Simulation summary

orthorhombic InBiSe3(100) (Pnma) (9.8 Å slab) was studied in PBEsol, where its calculated direct gap Eg,dir equals 0.966 eV.